Simulation summary

1. cubic Y₂Zr₂O₇ [#227], -2.4% biaxial strain in the (001) plane: r²SCAN+rVV10 electron effective mass m* 0.74 m_e